Simulation summary

- [Cu(H$_2$O)$_4$]⁺(aq) + H$_2$NSO$_3$⁻(aq) ⇌ [Cu(H$_2$NSO$_3$)(H$_2$O)$_3$](aq) + H$_2$O, ligand, in any protonation state: sulfamate: ωB97M-V/SMD//B3LYP-D4 with 12 explicit outer waters plus a DLPNO-CCSD(T) correction found without them (remark: the same calculation in ωB97M-V/SMD missed its lab check; the method's mean absolute error on like measurements is 2.3 log units) log K for binding at 25 °C 4.5
- aqueous equilibrium [GeCl4] + Cl⁻ + H2O ⇌ [GeCl5(H2O)]⁻: r2SCAN-D4/SMD//B3LYP-D4 with no outer waters (remark: the same calculation in ωB97M-V/SMD missed its lab check; the method's mean absolute error on like measurements is 8.8 log units) log K for binding at 25 °C 2.1
- formation of [Cu(C$_5$H$_7$O$_2$)(H$_2$O)] and 3 H$_2$O from [Cu(H$_2$O)$_4$]⁺ and C$_5$H$_7$O$_2$⁻ in aqueous solution, ligand, in any protonation state: acetylacetonate: ωB97M-V/SMD//B3LYP-D4 with 12 explicit outer waters (remark: this method missed its lab check; the method's mean absolute error on like measurements is 1.8 log units) log K for binding at 25 °C 5.3, standard Gibbs free energy of reaction at 25 °C -30.3 kJ mol⁻¹
- conversion of aqueous [Zn(H$_2$O)$_6$]²⁺ to [Zn(CH$_2$N$_5$)(H$_2$O)$_5$]⁺ by uptake of CH$_2$N$_5$⁻ and loss of H$_2$O, ligand, in any protonation state: 5-aminotetrazolate: LC-ωPBE-D3(BJ)/SMD//B3LYP-D4 with no outer waters (remark: the same calculation in ωB97M-V/SMD missed its lab check; the method's mean absolute error on like measurements is 8.8 log units) log K for binding at 25 °C 5.8
- aqueous complexation reaction [Co(H$_2$O)$_6$]2+ + CH$_4$N$_2$S = [Co(CH$_4$N$_2$S)(H$_2$O)$_5$]2+ + H$_2$O, ligand, in any protonation state: thiourea: r2SCAN-D4/SMD//B3LYP-D4 with 12 explicit outer waters (remark: the same calculation in ωB97M-V/SMD missed its lab check; the method's mean absolute error on like measurements is 1.9 log units; a structure keeps a stray imaginary mode) log K for binding at 25 °C 0.1
- complexation equilibrium [Cu(H$_2$O)$_6$]²⁺ + C$_2$H$_4$NO$_2$⁻ ⇌ [Cu(C$_2$H$_4$NO$_2$)(H$_2$O)$_3$]⁺ + 3 H$_2$O in water, ligand, in any protonation state: acetohydroxamate: ωB97M-V/SMD//B3LYP-D4 with no outer waters (remark: this method missed its lab check; the method's mean absolute error on like measurements is 8.1 log units) log K for binding at 25 °C 22.2, standard Gibbs free energy of reaction at 25 °C -126.5 kJ mol⁻¹
- solution-phase equilibrium C$_2$H$_6$O$_2$ + [Zn(H$_2$O)$_6$]²⁺ ⇌ [Zn(C$_2$H$_6$O$_2$)(H$_2$O)$_4$]²⁺ + 2 H$_2$O (solvent: water), ligand, in any protonation state: ethylene glycol: ωB97M-V/C-PCM//B3LYP-D4 with no outer waters (remark: the same calculation in ωB97M-V/SMD missed its lab check) log K for binding at 25 °C 0.3
- the aqueous equilibrium [Zn(H2O)6]²⁺ + H2PO2⁻ ⇌ [Zn(H2PO2)(H2O)5]⁺ + H2O, ligand, in any protonation state: hypophosphite: r2SCAN-D4/SMD//B3LYP-D4 with no outer waters (remark: the same calculation in ωB97M-V/SMD missed its lab check; the method's mean absolute error on like measurements is 8.8 log units) log K for binding at 25 °C 6.6
- complexation equilibrium [Zn(H$_2$O)$_6$]²⁺ + C$_6$H$_5$O$_3$⁻ ⇌ [Zn(C$_6$H$_5$O$_3$)(H$_2$O)$_4$]⁺ + 2 H$_2$O in water, ligand, in any protonation state: maltolate: ωB97M-V/SMD//B3LYP-D4 with 12 explicit outer waters (remark: this method missed its lab check; the method's mean absolute error on like measurements is 1.8 log units; a structure keeps a stray imaginary mode) log K for binding at 25 °C 8.5, standard Gibbs free energy of reaction at 25 °C -48.5 kJ mol⁻¹
- substitution of H$_2$PO$_4$⁻ for H$_2$O in aqueous [Ce(H$_2$O)$_8$]³⁺ to form [Ce(H$_2$PO$_4$)(H$_2$O)$_7$]²⁺, ligand, in any protonation state: phosphate: ωB97M-V/C-PCM//B3LYP-D4 with no outer waters (remark: the same calculation in ωB97M-V/SMD missed its lab check) log K for binding at 25 °C 8.1
- [Ru(H2O)6]³⁺(aq) + F⁻(aq) ⇌ [RuF(H2O)5]²⁺(aq) + H2O: r2SCAN-D4/SMD//B3LYP-D4 with 12 explicit outer waters (remark: the same calculation in ωB97M-V/SMD missed its lab check; the method's mean absolute error on like measurements is 1.9 log units) log K for binding at 25 °C 2.1
- the aqueous equilibrium [IrCl3(H2O)3] + Cl⁻ ⇌ [IrCl4(H2O)2]⁻ + H2O: ωB97M-V/SMD//B3LYP-D4 with 12 explicit outer waters (remark: this method missed its lab check; the method's mean absolute error on like measurements is 1.8 log units) log K for binding at 25 °C -0.3, standard Gibbs free energy of reaction at 25 °C 1.6 kJ mol⁻¹
- aqueous equilibrium [Ru(H2O)6]³⁺ + C10H12N2O8⁴⁻ ⇌ [Ru(C10H12N2O8)(H2O)]⁻ + 5 H2O, ligand, in any protonation state: ethylenediaminetetraacetate: PBE0-D3(BJ)/SMD//B3LYP-D4 with 12 explicit outer waters (remark: the same calculation in ωB97M-V/SMD missed its lab check; the method's mean absolute error on like measurements is 2.2 log units; a structure keeps a stray imaginary mode) log K for binding at 25 °C 47.4
- the aqueous equilibrium [Ni(SO4)(H2O)5] + SO4²⁻ ⇌ [Ni(SO4)2(H2O)4]²⁻ + H2O, ligand, in any protonation state: sulfate: ωB97M-V/SMD//B3LYP-D4 with no outer waters (remark: this method missed its lab check; the method's mean absolute error on like measurements is 8.1 log units) log K for binding at 25 °C 7.1, standard Gibbs free energy of reaction at 25 °C -40.7 kJ mol⁻¹
- binding of C$_6$H$_4$O$_2$²⁻ to [Bi(H$_2$O)$_8$]³⁺ in water to give [Bi(C$_6$H$_4$O$_2$)(H$_2$O)$_3$]⁺ and 5 H$_2$O, ligand, in any protonation state: catecholate: PBE0-D3(BJ)/SMD//B3LYP-D4 with no outer waters (remark: the same calculation in ωB97M-V/SMD missed its lab check; the method's mean absolute error on like measurements is 8.8 log units) log K for binding at 25 °C 43.2
- formation of [Fe(C$_2$H$_4$NO$_2$)(H$_2$O)$_4$]²⁺ and 2 H$_2$O from [Fe(H$_2$O)$_6$]³⁺ and C$_2$H$_4$NO$_2$⁻ in aqueous solution, ligand, in any protonation state: acetohydroxamate: r2SCAN-D4/SMD//B3LYP-D4 with no outer waters (remark: the same calculation in ωB97M-V/SMD missed its lab check; the method's mean absolute error on like measurements is 8.8 log units) log K for binding at 25 °C 32.9